Computed values

TiNiF$_8$ in C2/c | r2SCAN+rVV10 | density: 3.68 g/cm³ | energy above competing phases: 8 meV/atom | cohesive energy: 4.32 eV/atom